DFT results

According to rev-vdW-DF2, the reaction Ru(dmpd)2* + H* → Ru(dmpd)* + Hdmpd* on Ru(10-11) (Hdmpd: 2,4-dimethyl-1,3-pentadiene, dmpd: 2,4-dimethylpentadienyl) (remark: this method puts whole depositions too far uphill) has a reaction energy with each species adsorbed separately of -3.29 eV.

At the r²SCAN+rVV10//rev-vdW-DF2 level, the dissociation of adsorbed CH₃C(N)NC into adsorbed CH₂C(N)NC and H on the Al/Ru-terminated RuAl(110) surface (remark: not checked against measurements; the slab's lower magnetic state isn't used) shows a reaction energy with each species adsorbed separately of 0.03 eV.

At the RPBE//rev-vdW-DF2 level, the reaction Ti(CH3)2Cp2* → Ti(CH2)(CH3)Cp2* + H* on N/Ti-terminated TiN(100) (remark: this method puts whole depositions too far uphill) shows a reaction energy with each species adsorbed separately of 1.15 eV.

At the RPBE//rev-vdW-DF2 level, the reaction NH3* → NH2* + H* on Mo(110) precovered with 2.3 (EtCp) per nm² (1.75 nm² cell) (remark: not checked against measurements) shows a reaction energy with each species adsorbed separately of -0.63 eV.

At the rev-vdW-DF2 level, cyclo[CCHCH₂CH₂CHCHCH₂CH]* + * → cyclo[CCH₂CH₂CHCCHCH₂CH]* + H* over Pt(111) (remark: not checked against measurements) shows a reaction energy with each species adsorbed separately of -0.28 eV.

At the RPBE//rev-vdW-DF2 level, SiH₂I₂* dissociation into SiHI₂* and H* on Si-terminated CoSi₂(111) with 9.0 preadsorbed Cl atoms per nm² (supercell area of 1.12 nm²) (remark: not checked against measurements; the surface itself rearranges; may include a further rebuilding of the surface) shows a reaction energy with each species adsorbed separately of 2.91 eV.

At the r²SCAN+rVV10//rev-vdW-DF2 level, Ni(PF₃)₂* → Ni(PF₃)* + PF₃* on Al-terminated NiAl(100) (remark: this method puts whole depositions too far uphill) shows a reaction energy with each species adsorbed separately of -0.96 eV.

At the r²SCAN+rVV10//rev-vdW-DF2 level, the reaction SiH₂Cl₂* → SiH₂Cl* + Cl* on Co/Si-terminated CoSi(100) precovered with 1.9 (Cp) per nm² (supercell area of 1.56 nm²) (remark: not checked against measurements; the slab's lower magnetic state isn't used) shows a reaction energy with each species adsorbed separately of -0.13 eV.

At the rev-vdW-DF2 level, scission of surface-bound CH₃CO into surface-bound CH₃ and CO on Rh(111) predosed with O to 11.9 atoms/nm² (supercell area of 1.01 nm²) (remark: not checked against measurements) shows a reaction energy with each species adsorbed separately of -0.36 eV.

At the optB88-vdW//rev-vdW-DF2 level, cyclo[CH(SiI)CHCHCHCH]* → (Cp)* + SiI* on the Mo/Si-terminated tetragonal MoSi₂(110) surface (remark: not checked against measurements) shows a reaction energy with each species adsorbed separately of 0.28 eV.

According to r²SCAN+rVV10//rev-vdW-DF2, AlI₂* + CuCl* → AlClI₂* + Cu* on Al/Cu-terminated η2-CuAl(001) (b < c < a setting) (remark: this method puts whole depositions too far uphill) has a reaction energy with each species adsorbed separately of 0.30 eV.

According to r²SCAN+rVV10//rev-vdW-DF2, the reaction SiCl₃* → SiCl₂* + Cl* on Ni-terminated δ-Ni₂Si(100) (axes b < a < c) precovered with 5.7 SiCl per nm² (supercell area of 1.05 nm²) (remark: not checked against measurements; the layer rearranges into a higher form than its reference, and a lower one may exist) has a reaction energy with each species adsorbed separately of -0.29 eV.

At the r²SCAN+rVV10 level, the reaction P-O + CH3OH → P-OCH3 + H-O of one molecule with one P-O bond in amorphous Si₂₈B₆P₄O₇₅ (BPSG, 3 B : 2 P : 14 Si) (for cleavage of an individual 1.58 Å P–O bond chosen for a low-lying transition state, target P bearing 4 O, departing O shared by 1 P and 1 Si, bridging angle 137°) (remark: this method missed its lab check on reaction energies; the glass is a bond-switching model) shows a reaction energy relative to the gas-phase molecule and the pristine glass (negative = exothermic) of -0.65 eV.

According to RPBE//r²SCAN+rVV10, the reaction O-H* + O-Si(SiCl3)Cl2* → (O)2Si(SiCl3)Cl* + HCl (later ligand exchange; following O-H* + Si2Cl6 → O-Si(SiCl3)Cl2* + HCl; the grafted Si is bonded to two O and one OH of the surface; SiCl3 = trichlorosilyl) on hydroxylated monoclinic HfO₂(001), with 7.6 bridging OH per nm² (cell area 1.06 nm²) (remark: not checked against measurements) has an energy of reaction including desorption of the gaseous product of 0.71 eV and a reaction energy to the separated products, at the best site found of -0.17 eV.

According to rev-vdW-DF2, the reaction SiH4* + Cl* → SiH3* + HCl* on Si-terminated PtSi(011) (axes b < a < c) precovered with 6.3 Cl per nm² (supercell area of 1.58 nm²) (remark: not checked against measurements; the layer rearranges into a higher form than its reference, and a lower one may exist; the surface itself rearranges) has a reaction energy with each species adsorbed separately of -0.09 eV.

At the rev-vdW-DF2 level, splitting of Ti(CH2)(CH3)* into Ti(CH3)* + CH2* on the mixed silicon/titanium-terminated Ti5Si3(0001) surface (remark: this method puts whole depositions too far uphill; the program warned about an electronic state) shows a reaction energy with each species adsorbed separately of -0.30 eV.

At the RPBE//rev-vdW-DF2 level, H loss from SiH₄* to give SiH₃* and H* on the Si-terminated (112) facet of tetragonal-phase WSi₂ already carrying 16.9 F adatoms per nm² (supercell area of 1.24 nm²) (remark: not checked against measurements; the surface itself rearranges; the layer rearranges into a lower form than its reference; the layer rearranges into a higher form than its reference, and a lower one may exist; the layer has a lower arrangement that the search missed; may include a further rebuilding of the surface) shows a reaction energy with each species adsorbed separately of 0.84 eV.

At the rev-vdW-DF2 level, H₂* → 2 H* on aluminum-terminated Al₃Ta(110) precovered with 6.5 iodine atoms per square nanometre (supercell area of 1.4 nm²) (remark: not checked against measurements; the surface itself rearranges; the layer rearranges into a lower form than its reference; the layer has a lower arrangement that the search missed) shows a reaction energy with each species adsorbed separately of -0.25 eV.

At the RPBE//r²SCAN+rVV10 level, the reaction O-H* + O-AlMe2* → (O)2AlMe* + CH4 (later ligand exchange; following O-H* + AlMe3 → O-AlMe2* + CH4; the grafted Al is bonded to one O and one OH of the surface) on hydroxylated (0001) surface of hexagonal La₂O₃ with 10.0 OH groups per nm² (1.20 nm² supercell) (remark: not checked against measurements) shows a reaction energy to the separated products at the best site found of -1.18 eV.

At the HSE06-D3(BJ)//r²SCAN+rVV10 level, the ligand transfer F* + B(CH3)3 → CH3* + BF(CH3)2, which hands CH3 to a top Mg atom (originally bonded to 5 F) on MgF₂ surface with (110) orientation (1.58 nm² supercell) (remark: not checked against measurements; the product has a lower form) shows a reaction energy from the separated reactants to the separated products of 2.33 eV and an E_des of the gaseous product of 1.08 eV.

At the r²SCAN+rVV10 level, the reaction SbCl3(g) → SbCl2* + Cl* (dissociative adsorption; the two halves go to opposite ends of two neighbouring dimers) at whichever two nearby dimer atoms give the lowest path (bare Ge and bare Ge) on 2×1-reconstructed clean Ge(001) (2.56 nm² supercell) (remark: not checked against measurements) shows an energy of reaction from isolated reactants to product, at the best site identified of -2.37 eV.

According to rev-vdW-DF2, the dissociation of adsorbed SiH₃Cl into adsorbed SiH₂Cl and H on CH₂CHCH₂-precovered Ni/Si-terminated NiSi(111) (1.7 CH₂CHCH₂/nm²) (supercell area of 1.16 nm²) (remark: not checked against measurements) has a reaction energy with each species adsorbed separately of -1.11 eV.

According to ωB97M-V//r²SCAN+rVV10, the reaction O-H* + O-AlEt2* → (O)2AlEt* + C2H6 (later ligand exchange; following O-H* + AlEt3 → O-AlEt2* + C2H6; the grafted Al is bonded to one O and one OH of the surface) on non-crystalline Ta₂O₅ with 4.7 surface OH per nm² (1.27 nm² supercell) (remark: not checked against measurements; one patch of a glass that a learned potential made) has a ΔE to the non-interacting products (reaction energy) of -0.27 eV, a reaction energy to the separated products at the best site found of -0.74 eV, a reaction energy ΔE before by-product desorption, products adsorbed of -0.61 eV and a product desorption energy of 0.34 eV.

According to optB88-vdW//rev-vdW-DF2, the reaction HfCp2(NH)* → HfCp2N* + H* on Hf/N-terminated HfN(100) (remark: this method puts whole depositions too far uphill; an adsorbate's ring lies on the surface, and has nearly left its metal) has a reaction energy with each species adsorbed separately of 0.11 eV.